Formula; Symmetry; Case; Theory; Shear elastic modulus [GPa]; Young's modulus E [GPa]
TaCo8; I4/mmm; without spin polarization; r2SCAN; 146; 372
NaNbO2; P63/mmc; -; r2SCAN; 111.9; 273
Ti3Nb3Sb2; R32; -; PBE; 44; 120
RbTlAu2Br6; Cm; without spin polarization; r2SCAN+rVV10; 6; 17
Nb4O9I2; C2/m; -; r2SCAN+rVV10; 33; 84
tetragonal sodium tetrahydroaluminate; -; -; PBE; 12.1; 30
chromium antimony trisulfide (CrSbS3); Pnma; -; r2SCAN; 29; 69
NaHg2O2I; P6222; -; r2SCAN+rVV10; 13; 34